Crystal & Space group & System & Theory & Remark & Result \\
\hline
Mo(110) (clean surface) & - & C atom (bonded to H, 2 C and Hf; one of 5 alike) of intact adsorbed HfCp(NMe2)3, coverage 0.89 per nm² & RPBE ΔSCF on r2SCAN+rVV10 geometries & not checked against measurements; the hole is probably overscreened in this small cell; a charge-transfer final state, so the main line may lie higher & core-level C 1s binding-energy shift (relative to C bonded to H, 2 C and Hf in gaseous HfCp(NMe2)3, after adding the adsorbate-free surface's work function) -0.15 eV \\
Mn at the Σ17 (410) symmetric tilt grain boundary ([001] tilt axis) in fcc Cu & - & substituting on the most open Cu site, one solute atom per 0.79 nm² & r2SCAN & this method missed its lab check & segregation energy from a substitutional site in bulk Cu (negative if bound) -0.58 eV \\
aqueous [Ce(NH2O)(H2O)6]²⁺ & - & distorted dodecahedral, doublet, ligand bound by 1 O on N and 1 amine N; ligand, in any protonation state: hydroxylamine & ωB97M-V/SMD//B3LYP-D4 with no outer waters & - & Wiberg bond order from Ce to the ligand's O on N 0.72; Wiberg bond order from Ce to the ligand's amine N 0.37; lowest Wiberg bond order from Ce to water 0.27; highest Wiberg bond order from Ce to water 0.30 \\
BCl3 + Si2Cl6 → BCl2SiCl3 + SiCl4 (silylation, gas phase) & - & - & CCSD(T)//ωB97X-D3(BJ) & not checked against measurements & activation enthalpy at 298 K (from separated reactants, singlet path) 254.8 kJ/mol \\
SiMeCl3 adsorbed on bare α-Al2O3(0001) & - & coverage 0.73 per nm², intact & r2SCAN+rVV10 & at best metastable, as a reacted form is lower in r2SCAN+rVV10 & deformation energy of the surface 0.16 eV; deformation energy of the adsorbate 0.08 eV; interaction energy of the deformed adsorbate and surface -1.16 eV; nonlocal dispersion term of the adsorption energy -0.35 eV \\
amorphous In-Ga-Zn-O (In:Ga:Zn = 1:1:4) & - & H atom (neighbours Zn at 1.65 Å (which has 3 O), Zn at 1.87 Å (4 O); nearest O at 2.53 and 2.72 Å) at interstitial H (charge -1; as H on metal; nearest metals Zn at 1.6 Å, Zn at 1.9 Å, Zn at 2.6 Å, Zn at 2.8 Å and Zn at 2.9 Å) & LAK on r2SCAN geometries & such values missed their lab check, which had only other elements; a learned potential made the glass; usually not the lowest form at this charge; includes a lasting rearrangement of the glass & quadrupole coupling C_Q of ²H 0.056 MHz; field-gradient asymmetry η 0.26 \\
H-Si(100) surface (2×1, 1 H on each dimer atom) & - & etch step (*Si)2(*SiH)SiBr + H2O(g) → (*Si)2SiBr(OH) + *SiH2 (H2O breaking the Si-Si dimer bond), 1.18 nm² cell & r2SCAN+rVV10 & its k-points omit Γ, so the gap may be too wide & highest occupied level of the slab (before the step, relative to vacuum) -5.45 eV; lowest unoccupied level of the slab (before the step, relative to vacuum) -3.78 eV \\
O-precovered Ru(0001) (0.25 ML, hcp sites, 2×2) & - & C atom (bonded to 3 H and C; 2.4 Å above the adsorbate-free surface's top heavy atom) of intact adsorbed Si(OEt)4, coverage 0.99 per nm² & PBEsol ΔSCF on r2SCAN+rVV10 geometries & its lab check passed, but had no case like this; the hole is probably overscreened in this small cell & core-level C 1s binding energy (from the Fermi level, calibrated to one measured line) 284.72 eV \\
θ-CuAl2 & I4/mcm & (101) top surface, current in that plane and perpendicular to [11-1], single crystal with fully diffuse surfaces & r2SCAN + a Boltzmann size-effect model & not checked against measurements; its bulk resistivity comes from a calculation that missed its lab check & square-wire resistivity at 295 K (5 nm wide) 20.2 μΩ cm; square-wire resistivity at 295 K (10 nm wide) 13.0 μΩ cm; square-wire resistivity at 295 K (20 nm wide) 9.26 μΩ cm \\
MoOCl3 + SiHCl3 → MoO(SiCl3)Cl2 + HCl (silylation, gas phase) & - & - & PW6B95-D3(BJ)//ωB97X-D3(BJ) & not checked against measurements & activation enthalpy at 298 K (from separated reactants, doublet path) 115.0 kJ/mol \\
acetylacetone (enol) adsorbed on bare β-Mo2N(001) & - & coverage 0.69 per nm², intact & rev-vdW-DF2 & the same calculation in r2SCAN+rVV10 missed its lab check; the surface is metastable, as it has a lower form & adsorption energy (negative if bound) -2.61 eV \\
P substituting for Sc at the Σ11 (113)[1-10] symmetric tilt grain boundary in L12 Al3Sc & - & 0.9 solute atoms per nm² & r2SCAN & not checked against measurements & segregation energy from the same sort of site in bulk Al3Sc (negative if bound) (most stable site) -1.54 eV \\
amorphous indium gallium zinc oxide (In:Ga:Zn = 10:1:1 in atomic ratio) with interstitial oxygen & - & charge -1, with O bonded to In at 2.22 Å, In at 2.29 Å, In at 2.49 Å & r2SCAN & a learned potential made the glass & Bader charge of that O -0.92 e \\
amorphous InGaZnO4 & - & O vacancy (charge +1; the missing O was bonded to 3 In and 1 Ga; nearest metals In at 2.1 Å, In at 2.3 Å, Ga at 2.3 Å, In at 2.5 Å and Ga at 3.4 Å) & HSE06 on r2SCAN geometries & not checked against measurements; a learned potential made the glass; it may ionize in a larger cell; this form is never the stable one in HSE06 & standard deviation of the whole ESR pattern from In, Ga and H hyperfine splittings 204.4 mT; standard deviation of the whole ESR pattern from In, Ga and H hyperfine splittings (without the nucleus that adds most) 129.2 mT; participation ratio of the spin (as a share of a cell of about 170 atoms) 0.141 \\
gaseous Ir(OH)⁻ & - & quartet, anion of: hydroxoiridium & PBE0-D3(BJ)//ωB97X-D3(BJ) & a ground state's spin is unsure & electronic energy of the doublet relative to the quartet 0.07 eV \\
4H-SiC & - & native C interstitial, 4H polytype, charge -2, on the C site with 4 Si at 1.89 Å, atom: Si with 5 C at 1.84 to 1.97 Å, 2.0 Å from the defect & HSE06 ΔSCF on r2SCAN geometries & such values missed their lab check; the frozen core may make Si's shifts 10 to 20% too large & core-level Si 2p binding-energy shift (relative to the same site in the perfect crystal) -1.13 eV; core-level Si 2p binding-energy shift (relative to the mean over Si's sites in the perfect crystal) -1.11 eV \\
reaction of H3PO4(aq) with the low-k SiOCH model cluster Si(OH)3-CH3 that cleaves the Si–C bond & - & 3 further explicit waters, etchant at 1 mol/L, dissociative path & ωB97M-V/SMD//B3LYP-D4 & this method missed its lab check & electronic energy of the reactant complex relative to the separated reactants -53.1 kJ/mol; electronic energy of the first transition state relative to the separated reactants (Si-C breaks and 2 H transfers) 115.1 kJ/mol; electronic energy of the intermediate relative to the separated reactants (with the bond broken and nothing in its place) 83.2 kJ/mol; electronic energy of the second transition state relative to the separated reactants (Si-O forms and 4 H transfers) 93.4 kJ/mol; electronic energy of the product complex relative to the separated reactants -131.0 kJ/mol \\
lone Mo adatom on the Sn-alloyed W(110) surface, with Sn in 25% of top-layer sites & - & - & transition-state theory on RPBE with r2SCAN+rVV10's prefactor & not checked against measurements; the added element's arrangement is assumed; the prefactor is assumed, and may be tenfold off & rate per path of exchange with a surface atom (25 °C) 3.2e-19 s⁻¹; rate per path of exchange with a surface atom (100 °C) 5.6e-13 s⁻¹; rate per path of exchange with a surface atom (250 °C) 7.5e-06 s⁻¹; rate per path of exchange with a surface atom (400 °C) 0.067 s⁻¹ \\
reaction Ti(N(CH3)2)2(NH2)* → Ti(N(CH3)2)(NH2)* + N(CH3)2* on TiN(100) & - & - & non-spin-polarized r2SCAN+rVV10//rev-vdW-DF2 in VASP & the same calculation in rev-vdW-DF2 missed its lab check; these minima needn't be the lowest & forward barrier from the local minimum just before the transition state 1.425 eV; reverse barrier from the local minimum just after the transition state 0.732 eV \\
hexagonal HfB2 & P6/mmm & vacancy-mediated migration of Cu, on Hf's site, paired with a vacancy of Hf & HSE06 on r2SCAN geometries & not checked against measurements; an upper bound; a hybrid on so coarse a k-mesh is unreliable in a metal; activation energies built on it missed their lab check & migration barrier (within the (001) plane) 4.61 eV \\
amorphous gallium zinc oxide with an atomic Ga:Zn ratio of 1:5 & - & O atom (bonded to 4 Zn; 3.17 Å from the defect) at an O vacancy (charge 0; the missing O was bonded to 1 Ga and 2 Zn; nearest metals Ga at 1.6 Å, Zn at 1.7 Å, Zn at 2.4 Å, Zn at 2.8 Å and Zn at 2.8 Å) & r2SCAN & such values missed their lab check; a learned potential made the glass & quadrupole coupling C_Q of ¹⁷O -2.54 MHz; field-gradient asymmetry η 0.56 \\
amorphous-phase SiO2, θ(F) = 4.1 nm⁻² & - & ligand transfer F* + HCl → Cl* + HF, which hands Cl to a top Si atom (originally bonded to 3 O and 1 F), 1.45 nm² cell & RPBE//r2SCAN+rVV10 & r2SCAN+rVV10 missed its lab check on barriers; one patch of a glass that a learned potential made & activation barrier (from the adsorbed state) 1.71 eV; transition-state energy (relative to the separated reactants) 1.87 eV; reverse barrier (from the adsorbed products) 1.34 eV; overall barrier (largest rise from any state to a later one, desorption included) 1.87 eV \\
the gas-phase dissociative ionization e⁻ + HfCl3(OSiH3) → HfCl2(OSiH3)⁺ + Cl + 2 e⁻ & - & - & B2GP-PLYP-D3(BJ)//ωB97X-D3(BJ) & not checked against measurements & thermochemical threshold energy at 0 K 12.56 eV \\
H⁺ attached to O at the 180° (010) DW in polar o-phase HfO2 (Pca2_1) & - & with the tetragonal pattern kept and the polar layers in register, charge +1, defect at (0.25, 0.25, 0.25) of the non-polar parent's cell, 4-fold O site, one defect per 53 Å² of wall, wall moving with oxygen staying in its cation tetrahedron & r2SCAN+rVV10 & not checked against measurements & barrier for the same area of wall without the defect 0.264 eV \\
Gd-doped polar orthorhombic Hf0.5Zr0.5O2 (Pca2₁) with Gd on 6.25% of cation sites and charge-compensating vacancies on 1.56% of O sites & - & stress-free, one quasi-random Hf15Zr15Gd2O63 cell, lowest unconstrained path found for polarization reversal in 32 formula units & HSE06 on r2SCAN+rVV10 geometries & 4f levels left out & calculated band gap (at the transition state) 5.27 eV \\
initially clean m-HfO2(-111) after O → 2 Br exchange at 0.8 O sites per nm² & - & reaction O(surface) + 2 HBr(g) → 2 Br(surface) + H2O(g), 1.31 nm² cell & RPBE//r2SCAN+rVV10 & not checked against measurements & mean reaction energy (from zero up to this coverage) -1.32 eV \\
alpha-quartz GeO2 & P3121 & vacancy of Ge, charge -3, spin 1/2, about C1 symmetry, nucleus: Ge with 4 O at 1.73 to 1.77 Å, 1.77 Å from the atom with the most spin & DD-PBE0 on HSE06 geometries & this charge is never the stable one & quadrupole coupling eQVzz/h of ⁷³Ge 9.94 MHz; net spin on the atom (in its Voronoi cell) -0.007 electrons \\
gas-phase ion-pair formation e⁻ + Ti(MeCp)Cl3 → Ti(MeCp)Cl2⁺ + Cl⁻ + e⁻ & - & - & PBE0-D3(BJ)//ωB97X-D3(BJ) & not checked against measurements & thermochemical threshold energy at 0 K 7.63 eV \\
β-Ga2O3 & C2/m & Al on Ga's site next to interstitial H, charge +1, on the Ga site with 6 O at 1.94 to 2.08 Å & r2SCAN & - & Bader charge of O (mean over 2 atoms 3.0 Å from the defect's centre) -1.38 e; Bader charge of O (mean over 2 atoms 3.5 Å from the defect's centre) -1.31 e; Bader charge of O (mean over 2 atoms 3.8 Å from the defect's centre) -1.29 e; Bader charge of Ga (mean over 2 atoms 3.8 Å from the defect's centre) 2.00 e; Bader charge of O (one atom 4.6 Å from the defect's centre) -1.30 e; Bader charge of O (one atom 4.9 Å from the defect's centre) -1.29 e \\
Si-N bond scission by aqueous H3PO4 in SiF3-NHSiH3 (a model cluster for Si3N4) & - & 3 further explicit waters, etchant at 1 mol/L, associative path & ωB97M-V/C-PCM//B3LYP-D4 & this method missed its lab check; the change with temperature is unreliable; ωB97M-V's Si-N barriers are far below those from measured etch rates & log10 of the Eyring rate per bond in s⁻¹ (80 °C, 1 mol/L of etchant) 6.1; log10 of the Eyring rate per bond in s⁻¹ (160 °C, 1 mol/L of etchant) 5.5 \\
reaction 2 TiSi2(s) + TiF4(g) → 3 TiSi(s) + SiF4(g) & - & - & optB88-vdW//rev-vdW-DF2 & this method missed its lab check, putting depositions too far uphill & electronic reaction energy -0.76 eV; reaction free energy with each gas at 1 bar (200 °C) -0.55 eV; reaction free energy with each gas at 1 bar (300 °C) -0.51 eV; reaction free energy with each gas at 1 bar (400 °C) -0.48 eV \\
the reaction O2* → 2 O* on Rh(111) precovered with 1.9 acac per nm² & - & 1.57 nm² cell, acac: acetylacetonate & optB88-vdW//rev-vdW-DF2 & not checked against measurements & reaction energy (each species adsorbed separately) -2.48 eV \\